[r²SCAN] Hf (hafnium) (#194), Re substituting for Hf at the I2 intrinsic stacking fault on (0001) (remark: this method missed its lab check; a lower structure may be missing): Δγ per 1% of sites (dilute random solution estimate) = -7.6 mJ/m²